Calculated properties

(110) zircon-type YbVO4 surface, 4.9 Å thin film by PBEsol => average nearest-neighbor distance ⟨dNN⟩ 1.787 Å, slab thickness between the outermost nuclei 4.504 Å, smallest interatomic separation 1.684 Å
HfNbCN [P3m1] by LDA => DOS within ~0.2 eV of EF 0.312 states/eV per atom
Ni2Si [P-62m] by r2SCAN => lattice parameter a 6.377 Å, c-axis lattice parameter 2.735 Å, ρ 7.524 g/cm³, average nearest-neighbor distance ⟨dNN⟩ 2.323 Å, smallest interatomic separation 2.285 Å [observed: Ni2Si (Pnma): density 7.405 g/cm³ (X-ray)]
SrCuMnGe2 [I-4m2] by HSE06 => calculated Eg 0.0 eV
ScNbO4 [C2/m], (110) surface, 11.1 Å film by HSE12s => EA 2.9 eV
(11-20) CrTiSiN surface [R3m], 5.8 Å thin film by HISS => net magnetic moment μ 0.8 μB per atom
(100) La2AgGa2 surface [P4/mbm], 10.6 Å thin film by PBEsol => surface energy σ 1.1 J/m^2
Bi2Sb4SeTe8 [C2/m] by HSE06+D3(BJ) => calculated lowest direct bandgap 0.462 eV, harmonic average of the effective mass of holes over crystal directions 0.132 m_0
Sc2Ni4Pt4ZnAu [Pmm2] by HSE06 => DOS within ~0.4 eV of EF 0.407 states/eV per atom
CoAl3 [Cmcm], neutral boron at an interstitial site (B(i)), periodic cell with 24 atoms by HSE06 => DOS within ~0.4 eV of EF 0.242 states/eV per atom
MgNi2P2 [I4/mmm], cobalt atom occupying a nickel lattice site (Co(Ni)), sublattice concentration 1/10 by r2SCAN+rVV10 => energy of substitution 0.2 eV
GeBi4STe6 [P-3m1], tin atom occupying a bismuth lattice site (Sn(Bi)) (next to 6 Te), sublattice concentration 1/12 by vdW-DF3-opt1 (remark: doubtful: it includes the strain energy of another functional's geometry) => energy of substitution 0.1 eV
Cr3Ni5 [Cmmm], neutral nickel vacancy (V(Ni)) (site 1 of 3), periodic cell with 32 atoms by r2SCAN+rVV10 (remark: doubtful) => DOS within ~0.4 eV of EF 0.990 states/eV per atom, spin polarization near the Fermi level 36.91 %, total spin magnetic moment of the cell 26.4 Bohr magnetons, maximum atom-resolved spin moment 2.855 Bohr magnetons
Au5Cu3Sn8 [P-3m1], neutral tin antisite on the gold site (Sn(Au)) (site 2 of 3), periodic cell with 48 atoms by PBEsol => DOS within ~0.4 eV of EF 0.370 states/eV per atom
La3PS2 [C2/m] by PET-MAD-S 1.6 (machine-learned potential) => cell volume per atom 26 Å³ per atom
CoAsS [Pmn2_1], oxygen atom occupying a sulfur lattice site (O(S)), sublattice concentration 1/8 by HSE06 => DOS within ~0.4 eV of EF 0.006 states/eV per atom